First-principles data

HSE06 predicts that cubic Sr4In6O12Te (space group I-43m, #217) (remark: without LO-TO splitting) has a highest zone-center phonon of 684 cm⁻¹.

MACE-MPA-0 (machine-learned potential) predicts that TiSiO4 (space group I-4m2) (remark: without LO-TO splitting) has a highest zone-center phonon of 775 cm⁻¹.